Simulation summary

Hf6GaSb2 in P-62m, As substituting for Sb, 1 in 6 / r²SCAN+rVV10 / DOS within ~0.4 eV of EF 0.343 states/eV per atom
ScZr4N5 in I4/m / PET-MAD-S 1.6 (machine-learned potential) / G_VRH 143.6 GPa / VRH Young's modulus 352.9 GPa / elastic stiffness coefficient c11 451.8 GPa / elastic stiffness coefficient c12 113.8 GPa / elastic stiffness coefficient c13 83.64 GPa / elastic stiffness coefficient c33 484.5 GPa
Pd9Ti2Y in P4/mmm, Cu incorporated on the Pd sublattice (site 4 of 4), 1 in 18 / vdW-DF2 (remark: doubtful: it includes the strain energy of another functional's geometry) / ΔE_sub 0.68 eV
rhombohedral potassium niobate, Mg incorporated on the Nb sublattice, 25% Mg / DFT (LDA) / net spin magnetization integrated over the cell 3 μB / maximum local spin moment 0.455 μB